rMS-RPBEl predicts that a neutral Al vacancy in LaIrAl [Pnma] (24-atom cell) has a density of states within about 0.4 eV of the Fermi energy of 0.618 states/eV per atom.
v2-sregTM gives Sn incorporated on the Al sublattice (Sn_Al) in Ca-Au-Al compound CaAuAl [P4/nmm] (1 out of 8) a density of states within about 0.4 eV of the Fermi energy of 0.437 states/eV per atom.